SiO2/4H-SiC(1-100), O atom (bonded to 1 H at 0.96 Å and 1 Si at 1.64 Å with an angle of 114°; bonded to the added H; 1.7 Å into the amorphous SiO2 from the interface) at interstitial H (charge 0; spin moment 1 μB; 1.8 Å into the amorphous SiO2 from the interface) in a stack; DFT-HSE06 (remark: one small model of the interface; its carriers may lie in a trap of the stack's own; the H stays a proton, with its electrons on the stack's own atoms); O IAO charge (ground state) -0.81 e
amorphous Al2O3 on amorphous In3GaZn2O8, O atom (bonded to 1 Ga at 1.85 Å, 1 Zn at 1.89 Å and 1 In at 2.19 Å; 3.6 Å from the defect's centre; 1.7 Å into the amorphous In3GaZn2O8 from the interface) at an In vacancy with added H (charge -2; 2.3 Å into the amorphous In3GaZn2O8 from the interface) in a stack; DFT-HSE06 (remark: one small model of the interface; includes a wider rearrangement of the stack; atoms move off their sites); O IAO charge (ground state) -0.98 e